Calculated properties

Compound, Method, Shortest Cu-Cu distance [Å]
the Σ5 (001) twist grain boundary in fcc Cu, r2SCAN, 2.35